First-principles data

rev-vdW-DF2 predicts that ordered AlI0.5Br0.5 in C2/m, monoclinic has a density of 3.017 g/cm³, a mean distance to the nearest neighbour of 2.604 Å, a lattice constant a of 9.116 Å, a lattice constant b of 4.786 Å, a lattice constant c of 13.63 Å and a β of the conventional cell of 105.2 °.
r²SCAN predicts that SrNi3O4 in P4/mmm has a density of 5.225 g/cm³, a mean distance to the nearest neighbour of 1.962 Å, a lattice constant a of 5.374 Å, a lattice constant c of 3.606 Å and a mean distance from the Ni site to its 4 nearest neighbours of 1.883 Å.
r2SCAN+D3(BJ) gives Ga3SbSe2Te4 in Pm a density of 5.880 g/cm³, a mean distance to the nearest neighbour of 2.611 Å, a lattice constant a of 7.026 Å, a lattice constant b of 4.007 Å, a lattice constant c of 10.50 Å and a β of the conventional cell of 107.3 °.
r²SCAN gives Nb4VC4 in I4/m, tetragonal a density of 7.289 g/cm³, a mean distance to the nearest neighbour of 2.092 Å, a lattice constant a of 6.915 Å, a lattice constant c of 4.484 Å and a mean distance from the V site to its 4 nearest neighbours of 2.118 Å.
r²SCAN gives Ta2Ru3CrN6 in C2/m, monoclinic a density of 11.06 g/cm³, a mean distance to the nearest neighbour of 2.086 Å, a lattice constant a of 15.14 Å, a lattice constant b of 2.938 Å, a lattice constant c of 5.407 Å and a β of the conventional cell of 90.12 °.
r²SCAN gives MoIr in Pmma a density of 16.16 g/cm³, a mean distance to the nearest neighbour of 2.720 Å, a lattice constant a of 13.40 Å, a lattice constant b of 2.762 Å, a lattice constant c of 4.801 Å and a mean distance from the Mo site to its 12 nearest neighbours of 2.756 Å.
r²SCAN gives Ir3GaB in R-3m, rhombohedral a density of 15.91 g/cm³, a mean distance to the nearest neighbour of 2.235 Å, a lattice constant a of 5.487 Å, a lattice constant c of 15.79 Å and a mean distance from the Ga site to its 10 nearest neighbours of 2.796 Å.
PBEsol predicts that UCo2Ge2 in P4/mmm, tetragonal (remark: doubtful) has a density of 11.00 g/cm³, a lattice constant a of 3.990 Å and a lattice constant c of 9.506 Å.
HSE06 predicts that Cs2Ag2ZrSe4 in C222, orthorhombic has a density of 4.982 g/cm³, a mean distance to the nearest neighbour of 2.845 Å, a lattice constant a of 6.379 Å, a lattice constant b of 14.61 Å, a lattice constant c of 6.358 Å and a mean distance from the Ag site to its 4 nearest neighbours of 2.710 Å.
HSE06 gives Sr2PdH4 in I4/mmm, tetragonal a density of 4.480 g/cm³, a mean distance to the nearest neighbour of 2.094 Å, a lattice constant a of 3.828 Å, a lattice constant c of 14.45 Å and a mean distance from the Pd site to its 2 nearest neighbours of 1.667 Å.
r²SCAN predicts that YZn2Ga in Cmcm, orthorhombic has a density of 6.616 g/cm³, a mean distance to the nearest neighbour of 2.668 Å, a lattice constant a of 4.348 Å, a lattice constant b of 10.19 Å, a lattice constant c of 6.560 Å and a mean distance from the Ga site to its 11 nearest neighbours of 2.910 Å.
r²SCAN predicts that Pd2GaS3 in Cm has a density of 5.443 g/cm³, a mean distance to the nearest neighbour of 2.275 Å, a lattice constant a of 6.459 Å, a lattice constant b of 11.34 Å, a lattice constant c of 6.632 Å and a β of the conventional cell of 108.0 °.
HSE06 predicts that CsHgAlCl6 in P312 has a density of 3.245 g/cm³, a mean distance to the nearest neighbour of 2.505 Å, a lattice constant a of 6.624 Å, a lattice constant c of 7.718 Å and a mean distance from the Al site to its 6 nearest neighbours of 2.338 Å.
r²SCAN gives YHg2Al2 in I4/mmm, tetragonal a density of 8.495 g/cm³, a mean distance to the nearest neighbour of 2.786 Å, a lattice constant a of 4.216 Å, a lattice constant c of 11.97 Å and a mean distance from the Hg site to its 5 nearest neighbours of 2.676 Å.
r²SCAN gives V4PbC2As in P-6m2 a density of 8.180 g/cm³, a mean distance to the nearest neighbour of 2.227 Å, a lattice constant a of 3.128 Å, a lattice constant c of 12.22 Å and a mean distance from the Pb site to its 12 nearest neighbours of 3.043 Å.
r²SCAN gives Cs2TlGaCl6 in P4/mmm, tetragonal a density of 3.984 g/cm³, a mean distance to the nearest neighbour of 2.803 Å, a lattice constant a of 5.471 Å, a lattice constant c of 10.48 Å and a mean distance from the Ga site to its 6 nearest neighbours of 2.580 Å.